Calculated properties

a free-standing (001) film of 6 cation layers cut from polar orthorhombic (Pca21) HfO2 (polar axis c, 1×2 cell, with 2 × (OH⁻ added on the positive face and H⁺ added on the negative face), doped with 1 N for O and 1 F for O per 52 Å² cell, dopants in the outermost cation layer at the polarization's negative face) was studied in LDA on r²SCAN+rVV10 geometries (remark: the same calculation in r2SCAN+rVV10 missed its lab check), where its dopant segregation energy ΔE_seg from the middle of the film (negative when favoured) equals -1.642 eV per N.